- MgCdHg2Se4 (R3m), R3m order with 30% unlike pairs: r²SCAN relative energy taking the R3m atomic ordering with 20% unlike-species pairs as zero 0.407 meV per atom
- SO3 (P21/c, monoclinic), (001) in-plane biaxial strain of +2%: r2SCAN+D3(BJ) absorption edge at α = 10 μm⁻¹ 7.048 eV, reflectance R at λ = 589 nm 6.484 %, RI at 589 nm 1.683, extinction coefficient at 589 nm 0.000, RI at 193 nm 2.013, extinction coefficient at 193 nm 0.002
- ZnSn2PbS4 (P2/m, monoclinic): PBEsol ΔEf -0.42 eV per atom
- Fe2MgO4 (Imma, orthorhombic): HSE06 a-axis lattice constant 5.912 angstrom, b-axis length 5.916 angstrom, unit-cell edge length c 8.350 angstrom, ρ_calc 4.548 g/cc, mean nearest-neighbour distance 1.929 angstrom [measured: Fe2MgO4 (magnesioferrite, Fd-3m): density = 4.48 g/cm³]